Crystal  Space group  Theory  D(E) averaged from about 0.2 eV below to about 0.2 eV above E$_F$ [states/eV per atom]
La$_2$CdSi  No. 47  r2SCAN+SOC  0.717